Relaxed structures from a DFT study of the aqueous cleavage of the Ti-O bond of Ti(OH)2F-OTi(OH)3 (a cluster model of TiO2) by H3PO4; 3 further explicit waters

They can include metastable forms and fragments. Learned potentials proposed many of the starting structures.

An intermediate (1 F, 14 H, 13 O, 1 P and 2 Ti atoms, singlet), relaxed in B3LYP-D4 in a continuum of water:
31
pbc="F F F"
O 0.98 1.891 2.722
Ti 0.317 1.424 1.096
O -0.096 1.303 -1.044
O -1.517 1.668 1.323
O 0.373 -0.375 1.16
Ti -0.121 -1.951 0.397
O 1.313 -2.103 -0.787
O 0.352 3.572 0.573
F 0.326 -3.064 1.783
O -3.253 0.112 0.149
P -2.674 -1.302 -0.272
O -2.066 -2.004 0.986
O -3.735 -2.045 -1.001
O -1.324 -1.082 -1.047
O 2.324 1.619 0.339
O -0.689 -3.921 -0.592
O 2.293 0.174 -1.847
H 1.172 2.793 3.023
H -0.669 0.498 -1.162
H -1.884 2.485 1.696
H 1.382 -2.834 -1.422
H -0.263 3.831 -0.133
H -2.596 0.721 0.615
H -0.911 -3.861 -1.535
H 2.009 -0.725 -1.531
H 3.009 1.407 0.993
H 2.519 1.081 -0.48
H 1.223 3.904 0.297
H -1.454 -4.355 -0.178
H 2.964 0.043 -2.532
H 0.694 1.097 -1.59

An intermediate (1 F, 14 H, 13 O, 1 P and 2 Ti atoms, singlet), relaxed in B3LYP-D4 in a continuum of water:
31
pbc="F F F"
O 1.655 -1.702 -3.972
Ti 0.967 -1.471 -2.335
O -0.529 -2.509 -2.104
O 2.155 -1.81 -1.072
O 0.378 0.345 -2.139
Ti -0.049 1.488 -0.477
O -0.611 2.731 1.092
O 1.607 1.496 0.142
F -0.181 2.891 -1.64
O -2.386 -1.533 -0.494
P -1.996 -0.234 0.315
O -2.03 1.028 -0.602
O -2.879 -0.16 1.517
O -0.452 -0.236 0.58
O 1.403 -1.917 1.448
O -2.851 2.41 2.368
O 2.895 0.281 2.101
H 2.574 -1.926 -4.197
H -0.91 -3.056 -2.812
H 1.94 -1.967 -0.101
H 0.069 2.913 1.76
H 2.106 1.071 0.906
H -1.696 -1.877 -1.135
H -2.99 1.459 2.117
H -1.504 2.665 1.573
H 0.588 -1.388 1.242
H 1.114 -2.731 1.888
H -3.594 2.894 1.974
H 0.109 0.791 -2.962
H 2.662 0.643 2.97
H 2.437 -0.59 2.051

An intermediate (1 F, 14 H, 13 O, 1 P and 2 Ti atoms, singlet), relaxed in B3LYP-D4 in a continuum of water:
31
pbc="F F F"
O 1.371 -1.863 -3.191
Ti 1.087 -1.671 -1.59
O -0.594 -2.512 -1.281
O 2.29 -3.372 -1.091
O 0.2 0.188 -1.593
Ti -0.169 1.568 -0.253
O -0.629 3.095 1.141
O 1.547 1.522 0.411
F -0.188 2.858 -1.536
O -2.417 -1.352 0.145
P -2.152 0.055 0.794
O -2.106 1.169 -0.317
O -3.169 0.3 1.858
O -0.653 0.161 1.218
O 2.813 -0.479 -0.987
O -2.84 2.922 2.54
O 1.106 -1.804 0.898
H 2.602 -3.48 -0.177
H -1.034 -2.945 -2.029
H 3.03 -3.606 -1.675
H -1.489 3.075 1.674
H 1.779 1.333 1.335
H -1.675 -1.768 -0.425
H -3.56 3.452 2.165
H 0.08 3.34 1.755
H 2.51 0.313 -0.474
H 3.341 -0.136 -1.726
H -3.081 1.979 2.353
H -0.386 0.265 -2.364
H 1.942 -1.498 1.28
H 0.443 -1.109 1.141

An intermediate (1 F, 14 H, 13 O, 1 P and 2 Ti atoms, singlet), relaxed in B3LYP-D4 in a continuum of water:
31
pbc="F F F"
O 2.803 1.489 0.824
Ti 1.904 0.593 -0.514
O 1.301 -0.94 -1.91
O 1.703 -1.062 0.818
O 0.188 1.093 -0.22
Ti -1.525 1.353 0.274
O -3.597 1.475 1.111
O -2.157 2.181 -1.234
F -1.308 2.872 1.316
O -0.85 -2.276 -1.328
P -1.546 -1.884 -0.048
O -2.137 -0.445 -0.149
O -2.806 -2.854 0.203
O -0.705 -2.004 1.214
O 3.798 -0.539 -0.837
O -1.146 0.401 2.235
O 2.35 1.658 -1.925
H 2.779 1.15 1.733
H 1.172 -0.595 -2.806
H 3.877 -0.993 -1.692
H -3.687 1.974 1.939
H -3.021 2.619 -1.268
H 0.466 -1.471 -1.686
H -0.393 0.781 2.712
H 2.333 -1.787 0.693
H 0.794 -1.474 0.97
H 4.61 -0.016 -0.734
H -0.923 -0.556 2.064
H -4.015 0.614 1.274
H 3.145 1.564 -2.472
H -3.406 -2.923 -0.559

An intermediate (1 F, 14 H, 13 O, 1 P and 2 Ti atoms, singlet), relaxed in B3LYP-D4 in a continuum of water:
31
pbc="F F F"
O 3.168 0.977 0.756
Ti 1.968 0.636 -0.583
O 3.65 -0.352 -1.621
O 1.72 -1.383 0.144
O 0.369 1.011 0.198
Ti -1.242 1.269 0.941
O -3.221 1.323 1.992
O -1.861 2.619 -0.138
F -0.744 2.312 2.392
O -1.175 -1.594 -1.867
P -1.683 -1.627 -0.446
O -2.13 -0.21 0.025
O -3.001 -2.549 -0.366
O -0.728 -2.227 0.576
O 1.01 -0.263 -2.294
O -0.864 -0.334 2.418
O 2.216 2.137 -1.584
H 3.365 0.36 1.477
H 3.411 -1.011 -2.293
H 0.156 -0.786 -2.13
H -3.186 1.442 2.955
H -2.681 3.099 0.055
H 4.335 -0.76 -1.067
H -0.055 -0.204 2.938
H 2.205 -2.084 -0.317
H 0.792 -1.736 0.308
H 0.818 0.358 -3.014
H -0.74 -1.177 1.899
H -3.759 0.528 1.844
H 1.563 2.552 -2.168
H -3.677 -2.328 -1.028

An intermediate (1 F, 14 H, 13 O, 1 P and 2 Ti atoms, singlet), relaxed in B3LYP-D4 in a continuum of water:
31
pbc="F F F"
O 3.846 -0.275 -1.851
Ti 2.499 -0.386 -0.925
O 1.245 -1.337 -2.36
O 2.475 -1.969 0.132
O 1.194 1.096 -1.114
Ti -0.364 1.651 0.127
O -1.951 2.069 1
O 0.9 2.121 1.416
F -0.388 3.224 -0.828
O -1.107 -1.747 -1.134
P -0.935 -1.624 0.361
O -0.461 -0.203 0.735
O -2.231 -1.966 1.164
O 0.106 -2.654 0.928
O -3.738 0.08 1.467
O -1.539 0.883 -1.608
O 3.064 0.73 0.786
H 1.066 -2.462 0.629
H 1.593 -2.167 -2.725
H 3.114 -2.681 -0.019
H -2.381 2.927 0.858
H 0.633 2.219 2.345
H 0.336 -1.547 -1.998
H -2.87 -1.17 1.303
H -1.493 -0.108 -1.63
H -4.078 0.165 2.372
H -3.118 0.846 1.341
H -2.483 1.102 -1.556
H 1.294 1.658 -1.898
H 2.313 1.283 1.156
H 3.458 0.242 1.526

The products' complex (1 F, 14 H, 13 O, 1 P and 2 Ti atoms, singlet), relaxed in B3LYP-D4 in a continuum of water:
31
pbc="F F F"
O 0.982 -4.085 -1.01
Ti 0.492 -2.542 -0.733
O -0.15 -1.879 -2.425
O 2.024 -1.413 -0.63
O 0.417 -2.611 1.401
Ti 0.012 1.216 1.441
O -1.601 -2.527 -0.232
O 1.845 0.884 0.489
F -1.301 2.265 2.207
O -1.459 2.713 -1.705
P -1.474 1.228 -1.551
O -0.943 0.736 -0.188
O -2.945 0.612 -1.709
O -0.692 0.53 -2.701
O 0.5 3.355 0.088
O -0.043 -0.211 2.283
O 1.343 2.341 2.752
H -0.489 -0.501 -2.598
H -0.505 -2.471 -3.105
H 2.916 -1.79 -0.61
H -1.937 -3.064 0.504
H 1.952 -0.024 0.028
H 1.236 -2.937 1.806
H 0.244 -1.703 1.807
H 0.32 4.146 0.617
H -3.582 0.919 -1.042
H -0.212 3.325 -0.598
H 2.071 1.573 -0.157
H -2.249 -2.584 -0.952
H 2.227 1.961 2.885
H 0.999 2.539 3.639

The products' complex (1 F, 14 H, 13 O, 1 P and 2 Ti atoms, singlet), relaxed in B3LYP-D4 in a continuum of water:
31
pbc="F F F"
O 1.026 1.406 -2.265
Ti 1.389 -0.708 -2.335
O 1.318 -2.38 -1.376
O 2.432 -0.88 -3.595
O 2.699 -0.096 -0.766
Ti -0.015 1.116 1.514
O -1.131 -0.102 2.888
O 0.189 2.225 2.928
F 0.542 2.296 0.19
O -2.657 -1.515 1.184
P -1.625 -1.419 0.109
O -0.717 -0.168 0.244
O -0.685 -2.678 0.138
O -2.28 -1.332 -1.32
O -2.009 2.086 1.209
O 1.572 0.159 1.639
O -0.397 -0.879 -3.015
H 0.849 1.789 -1.371
H 0.16 -2.603 -0.463
H 2.309 -0.033 0.154
H 2.21 0.399 2.331
H -0.246 2.323 3.789
H 0.302 1.706 -2.838
H -1.842 -0.654 2.463
H 2.138 -2.824 -1.114
H -2.356 2.578 1.971
H -2.731 1.503 0.921
H -1.519 0.328 3.666
H 3.202 0.723 -0.903
H -0.539 -1.206 -3.916
H -1.585 -1.161 -2.059

The reactants' complex (1 F, 14 H, 13 O, 1 P and 2 Ti atoms, singlet), relaxed in B3LYP-D4 in a continuum of water:
31
pbc="F F F"
O -1.465 -2.469 -0.816
Ti -0.464 -1.191 -1.716
O 1.224 -1.803 -1.145
O -0.929 -1.605 -3.44
O -1.267 0.212 -0.858
Ti -1.709 0.918 0.735
O -0.589 2.318 0.769
O -0.268 -0.186 1.812
F -3.302 1.729 0.353
O 3.181 -0.186 -0.588
P 2.664 1.052 0.262
O 2.174 0.606 1.615
O 3.986 1.943 0.407
O 1.691 1.874 -0.555
O 0.732 0.454 -2.602
O -2.788 -0.993 1.017
O -2.416 1.179 2.797
H -1.431 -3.427 -0.964
H 2.444 -0.845 -0.813
H -2.964 1.959 2.983
H 0.285 2.242 0.286
H -0.274 -1.146 1.68
H 1.25 -2.594 -0.583
H 0.699 0.121 1.735
H 4.658 1.573 1.005
H 1.485 0.185 -3.152
H 1.107 1.044 -1.886
H -2.865 -1.361 1.911
H -2.397 -1.702 0.442
H -0.704 -1.036 -4.193
H -1.749 1.135 3.502
